Computed values

Task: estimate the r2SCAN molecular dynamics result for one impact of a neutral 4 eV Xe atom on bare Pt(111) (incident at 45° from the normal, on a line that passes 1.69 Å from Pt at the top and 0.41 Å from Pt at the top, slab at 0 K, depths below the host's highest atom, negative above it) (remark: one trajectory, not a mean).
Answer: lattice kinetic energy of the slab at time 143 fs 0.56 eV, lattice kinetic energy of the slab at time 179 fs 0.52 eV, lattice kinetic energy of the slab at time 245 fs 0.42 eV, lattice kinetic energy of the slab at time 305 fs 0.58 eV, lattice kinetic energy of the slab at time 365 fs 0.59 eV and lattice kinetic energy of the slab at time 425 fs 0.50 eV

Q: What does r2SCAN molecular dynamics give for one impact of a neutral 75 eV Ar atom on HfO2(-111) (monoclinic, clean surface) (incident along the normal, aimed at a point 0.1 Å from the highest Hf atom, on a line that passes 1.69 Å from O at the top and 0.10 Å from Hf 0.9 Å below the top, slab at 0 K, depths below the host's highest atom, negative above it) (remark: the pseudopotentials make the closest collision's repulsion too high; one trajectory, not a mean)?
A: The lattice kinetic energy of the slab at time 20.8 fs is 23.38 eV, the lattice kinetic energy of the slab at time 27.3 fs is 39.72 eV, the lattice kinetic energy of the slab at time 32.6 fs is 37.16 eV, the lattice kinetic energy of the slab at time 37.8 fs is 34.87 eV, the lattice kinetic energy of the slab at time 43 fs is 32.74 eV and the lattice kinetic energy of the slab at time 84.2 fs is 17.98 eV.

Task: estimate the r2SCAN molecular dynamics result for one impact of a neutral 15 eV He atom on clean W(100) surface (incidence along the surface normal, impact parameters of 1.21 Å and 1.58 Å with respect to two first-layer W atoms, surface temperature 0 K, depth counted downward from the top host atom) (remark: one trajectory, not a mean).
Answer: lattice kinetic energy of the slab at time 18.2 fs 0.80 eV, lattice kinetic energy of the slab at time 22.2 fs 1.41 eV, lattice kinetic energy of the slab at time 28.8 fs 2.44 eV, lattice kinetic energy of the slab at time 38.3 fs 3.44 eV, lattice kinetic energy of the slab at time 44.7 fs 3.19 eV and lattice kinetic energy of the slab at time 50.6 fs 2.79 eV

Task: estimate the r2SCAN molecular dynamics result for one impact of a neutral 25 eV Ar atom on clean Cu(111) surface (incidence along the surface normal, impact parameters of 1.39 Å and 1.43 Å with respect to two first-layer Cu atoms, surface temperature 0 K, depth counted downward from the top host atom) (remark: one trajectory, not a mean).
Answer: lattice kinetic energy of the slab at time 1.2 fs 0.00 eV, lattice kinetic energy of the slab at time 7.1 fs 0.00 eV, lattice kinetic energy of the slab at time 13 fs 0.00 eV, lattice kinetic energy of the slab at time 19.1 fs 0.01 eV, lattice kinetic energy of the slab at time 25.5 fs 0.26 eV and lattice kinetic energy of the slab at time 30.1 fs 1.76 eV

Task: estimate the r2SCAN molecular dynamics result for one impact of a neutral 50 eV Ar atom on bare Si(100), with buckled dimers (p(2×2)) (incident at 75° from the normal, on a line that passes 1.56 Å from Si at the top and 1.55 Å from Si 0.7 Å below the top, slab at 0 K, depths below the host's highest atom, negative above it) (remark: one trajectory, not a mean).
Answer: lattice kinetic energy of the slab at time 132.9 fs 2.64 eV and lattice kinetic energy of the slab at time 173.7 fs 2.63 eV

Q: What does r2SCAN molecular dynamics give for one impact of a neutral 5 eV H atom on clean Ru(0001) surface (perpendicular incidence, nominal impact point 0.1 Å from the topmost Ru, incidence axis 0.10 Å from Ru in the top layer and 1.48 Å from Ru 2.0 Å below that layer, Ts = 0 K, depth zero at the host's topmost atom and increasing into the bulk) (remark: one trajectory, not a mean; leaves out the loss to the electrons, which may be larger)?
A: The lattice kinetic energy of the slab at time 10.3 fs is 0.20 eV and the lattice kinetic energy of the slab at time 55.9 fs is 0.06 eV.

Task: estimate the r2SCAN molecular dynamics result for one impact of a neutral 5 eV Ar atom on graphite(0001) (incident at 60° from the normal, on a line that passes 1.79 Å from C at the top and 1.37 Å from C at the top, slab at 0 K, depths below the host's highest atom, negative above it) (remark: the total energy wasn't well conserved; one trajectory, not a mean).
Answer: lattice kinetic energy of the slab at time 223.5 fs 0.91 eV

Q: What does r2SCAN molecular dynamics give for one impact of a neutral 15 eV Ar atom on rearranged form of amorphous SiO2 with F (normally incident, aimed 0.56 Å from F at depth 1.4 Å and 0.92 Å from Si at depth 2.3 Å, substrate temperature 0 K, depths relative to the highest substrate atom, negative above it) (remark: the total energy wasn't well conserved; one trajectory, not a mean; a learned potential made the glass)?
A: The lattice kinetic energy of the slab at time 1.3 fs is 0.00 eV, the lattice kinetic energy of the slab at time 8.9 fs is 0.00 eV, the lattice kinetic energy of the slab at time 16.7 fs is 0.10 eV, the lattice kinetic energy of the slab at time 23.8 fs is 2.41 eV, the lattice kinetic energy of the slab at time 27.8 fs is 5.96 eV and the lattice kinetic energy of the slab at time 47.5 fs is 5.80 eV.

Task: estimate the r2SCAN molecular dynamics result for one impact of a neutral 25 eV Ar atom on (100)-oriented Si0.5Ge0.5 (2×1 surface reconstruction, termination of 1 Cl/dimer atom) (incident along the normal, on a line that passes 0.53 Å from Cl 2.0 Å above the top and 1.22 Å from Ge at the top, slab at 0 K, depths below the host's highest atom, negative above it) (remark: one trajectory, not a mean).
Answer: lattice kinetic energy of the slab at time 43.2 fs 16.43 eV, lattice kinetic energy of the slab at time 55.9 fs 15.01 eV, lattice kinetic energy of the slab at time 87.9 fs 10.10 eV, lattice kinetic energy of the slab at time 118.9 fs 8.20 eV, lattice kinetic energy of the slab at time 133.9 fs 6.48 eV and lattice kinetic energy of the slab at time 163.9 fs 4.93 eV

Task: estimate the r2SCAN molecular dynamics result for one impact of a neutral 25 eV Ar atom on restructured amorphous Si3N4 with fluorine and NH (normally incident, aimed 0.33 Å from H at depth 1.0 Å and 0.78 Å from N at depth 1.8 Å, substrate temperature 0 K, depths relative to the highest substrate atom, negative above it) (remark: the total energy wasn't well conserved; one trajectory, not a mean; a learned potential made the glass).
Answer: lattice kinetic energy of the slab at time 311.9 fs 7.00 eV

Task: estimate the r2SCAN molecular dynamics result for one impact of a neutral 25 eV He atom on monolayer of MoS2 (incident along the normal, on a line that passes 1.44 Å from S at the top and 1.89 Å from S at the top, slab at 0 K, depths below the host's highest atom, negative above it) (remark: one trajectory, not a mean).
Answer: lattice kinetic energy of the slab at time 0.4 fs 0.00 eV, lattice kinetic energy of the slab at time 2.3 fs 0.00 eV, lattice kinetic energy of the slab at time 4.1 fs 0.00 eV, lattice kinetic energy of the slab at time 6.1 fs 0.03 eV, lattice kinetic energy of the slab at time 7.3 fs 0.08 eV and lattice kinetic energy of the slab at time 8.2 fs 0.12 eV

Task: estimate the r2SCAN molecular dynamics result for one impact of a neutral 15 eV Ar atom on clean Mo(110) surface (normal impact on a slab at 0 K, aimed 0.1 Å off center in the widest gap between top atoms, with top Mo atoms 1.56 and 1.72 Å off the incident axis, signed depth from the topmost host atom, negative outward) (remark: one trajectory, not a mean).
Answer: lattice kinetic energy of the slab at time 49.9 fs 4.58 eV, lattice kinetic energy of the slab at time 77.5 fs 5.26 eV, lattice kinetic energy of the slab at time 96.1 fs 4.23 eV, lattice kinetic energy of the slab at time 113.1 fs 3.72 eV, lattice kinetic energy of the slab at time 129.8 fs 2.72 eV and lattice kinetic energy of the slab at time 146.4 fs 2.66 eV